| formula | space group | system | functional | remark | result | measured |
|---|---|---|---|---|---|---|
| TiVMn2 intermetallic | No. 225 | - | r²SCAN | - | B/G 1.07 | - |
| CdBeTe2 | Cm | - | r2SCAN+SOC | - | intrinsic S(900 K) along the σ_max axis 251 μV K⁻¹; Seebeck coefficient α without doping (third most conductive axis, T = 900 K) 266 μV K⁻¹ | - |
| Al1 Cr2 O7 Sr2 Y1 | No. 46 | - | r2SCAN+SOC | - | mL(Cr) with spins along the c direction -0.013 μ_B | - |
| Ag1 Al1 P2 Se6 | No. 5 | - | r2SCAN+rVV10 | - | rms displacement u_rms of P along [100] at T = 298 K 0.088 angstrom; u_rms(P) along b at 298 K 0.088 angstrom; P c-axis RMS displacement at 298 K 0.113 angstrom; rms displacement u_rms of Se along [100] at T = 298 K 0.104 angstrom; u_rms(Se) along b at 298 K 0.104 angstrom; Se c-axis RMS displacement at 298 K 0.121 angstrom | - |
| CsCm2Br6 | No. 162 | - | r2SCAN+rVV10 shifted to the HSE06 gap | - | ideal solar cell efficiency for a 0.5 μm thick absorber with direct absorption only 11.3 % | - |
| Ag1 In3 Ir1 Pd1 Y3 | No. 174 | - | r²SCAN | - | EFG Vzz (Ir) 39.5 ×10²¹ V/m²; η of the EFG at Ir 0.00; Ir NQCC (absolute value) 779 MHz; highest-frequency Ir NQR line 389 MHz | - |
| rhombohedral lanthanum aluminum oxide | - | calcium substitutional on lanthanum next to a calcium substitutional on lanthanum | HSE | the host may rearrange around Ca_La–Ca_La(0) | metastable (0/-1) charge transition level above the VBM 0.77 eV; metastable (0/-1) charge transition level below the CBM 4.69 eV | - |
| disodium hexatitanate (Na2Ti6O13) | No. 12 | r2SCAN-optimized structure | G₀W₀@HSE06 | - | calculated minimum direct band gap 5.18 eV | band gap = 3.5 eV (powder) |